formula	system	method	remark	Gibbs energy change ΔG for forming the prereaction complex from the separated reactants at 25 °C [kJ/mol]	ΔG‡(TS1) vs. separated reactants (Si–F formation, 25 °C) [kJ/mol]	relative Gibbs energy of the intermediate adduct (25 °C, separated reactants taken as zero) [kJ/mol]	relative Gibbs energy of TS2 at 25 °C (Si-O cleavage and 2 H transfers, separated reactants set to zero) [kJ/mol]	Gibbs free energy of the product complex relative to the separated reactants at 25 °C [kJ/mol]
aqueous cleavage of the Si-O bond of Si(OH)3-OC2H5 (a cluster model of deposited SiO2) by F⁻	3 further explicit waters, etchant at 1 mol/L, associative path	ωB97M-V/SMD//B3LYP-D4	this method missed its lab check	14.5	37.5	23.3	74.6	26.9